Calculated properties

Q: What does r2SCAN+rVV10 give for a slab model of the (110) surface of LiIrGa2 (about 8 Å thick, with Ag for the outermost Li)?
A: The density of states within about 0.2 eV of the Fermi energy is 0.422 states/eV per atom.

Task: estimate the r2SCAN result for a (110)-oriented surface of zinc-blende TlBi (14.5 Å film) (remark: doubtful: the cells may differ in a second way, such as a distortion that only some of them made, so their differences needn't come from the stated change).
Answer: density of states within about 0.2 eV of the Fermi energy 0.146 states/eV per atom

Q: What does PBEsol give for the (110) surface of FeCoPd in I4mm (9.7 Å film)?
A: The density of states within about 0.2 eV of the Fermi energy is 1.063 states/eV per atom, the spin polarization near the Fermi level is -70.23 % and the largest local magnetic moment (spin contribution) is 2.942 Bohr magnetons.

Q: What does LDA give for the (11-20) surface of TaMoCN in P3m1 (8.8 Å film) (remark: doubtful)?
A: The density of states within about 0.2 eV of the Fermi energy is 0.371 states/eV per atom.

Task: estimate the PBE result for a (010)-oriented surface of orthorhombic NbRu3Al2 in Cmmm (6.4 Å film).
Answer: density of states within about 0.2 eV of the Fermi energy 0.515 states/eV per atom

Q: What does PBEsol give for the (11-20) surface of TiAl in P-6m2 (5.7 Å film)?
A: The density of states within about 0.2 eV of the Fermi energy is 0.702 states/eV per atom.

Task: estimate the r2SCAN result for the (100) surface of NbMo5 in P2/m (11.0 Å film).
Answer: density of states within about 0.2 eV of the Fermi energy 0.808 states/eV per atom

Q: What does PBE give for a (10-10)-oriented surface of NiAs-type PdSb (3.6 Å film) (remark: doubtful)?
A: The density of states within about 0.2 eV of the Fermi energy is 0.783 states/eV per atom.

Task: estimate the r2SCAN result for a (100)-oriented surface of monoclinic Al2Cu in C2/m (6.7 Å film).
Answer: density of states within about 0.2 eV of the Fermi energy 0.497 states/eV per atom

Q: What does PBE give for monoclinic W2MoGe3Si3 in Cm?
A: The density of states within about 0.2 eV of the Fermi energy is 0.154 states/eV per atom.

Q: What does PBE give for the (101) surface of L10 PdZn in P4/mmm (13.3 Å film)?
A: The density of states within about 0.2 eV of the Fermi energy is 0.291 states/eV per atom.

Task: estimate the revPBE result for the (001) surface of NbIrSi in Pnma (10.9 Å film).
Answer: density of states within about 0.2 eV of the Fermi energy 0.691 states/eV per atom